DFT results

* vanadium carbide (V₄C₃) (space group Cmmm, No. 65): r2SCAN ρλ figure of merit along the worst transport axis 16.3 ×10⁻¹⁶ Ω m²
* intermetallic Mg₁₄InSn (space group P4/mmm, No. 123): r2SCAN ρλ figure of merit along the worst transport axis 11.7 ×10⁻¹⁶ Ω m²
* titanium molybdenum boride (Ti₂MoB₂) (space group P4/mbm, No. 127): r2SCAN ρλ figure of merit along the worst transport axis 13.3 ×10⁻¹⁶ Ω m²
* palladium bismuth antimonide (Pd₂BiSb) (space group Pbcm, No. 57): r2SCAN ρλ figure of merit along the worst transport axis 13.6 ×10⁻¹⁶ Ω m²
* SrCa3Pd (space group Pmn21): r2SCAN+rVV10 ρλ figure of merit along the worst transport axis 46.4 ×10⁻¹⁶ Ω m²
* gold tin arsenide (AuSn₂As) (space group R3̄m, No. 166): r2SCAN ρλ figure of merit along the worst transport axis 12.9 ×10⁻¹⁶ Ω m²
* intermetallic Sr₅Ca₂ (space group C2/c, No. 15): r2SCAN ρλ figure of merit along the worst transport axis 247 ×10⁻¹⁶ Ω m²
* intermetallic ZrCo₄Sn₆ (space group I4̄2m, No. 121): r2SCAN ρλ figure of merit along the worst transport axis 25.3 ×10⁻¹⁶ Ω m², degree of transport spin polarisation -1 %
* lanthanum ruthenium gold oxide (La₆RuAu₂O) (space group P2₁/c, No. 14): r2SCAN ρλ figure of merit along the worst transport axis 52.3 ×10⁻¹⁶ Ω m²
* intermetallic TiMnSn (space group P6₃/mmc, No. 194): r2SCAN ρλ figure of merit along the worst transport axis 17.7 ×10⁻¹⁶ Ω m², degree of transport spin polarisation 34 %
* intermetallic La₂MgAg₃Sn₄ (space group P4̄m2, No. 115): r2SCAN ρλ figure of merit along the worst transport axis 103 ×10⁻¹⁶ Ω m²
* intermetallic MoRu₅Ga₄ (space group P4/mmm, No. 123): r2SCAN ρλ figure of merit along the worst transport axis 23.9 ×10⁻¹⁶ Ω m²